| compound | symmetry | case | functional | remark | hole eff. mass (directional harmonic avg.) [m0] |
|---|---|---|---|---|---|
| anhydrite (calcium sulphate) | Cmcm | uniaxial [100] strain of +0.8% | PBEsol | doubtful | 3.841 |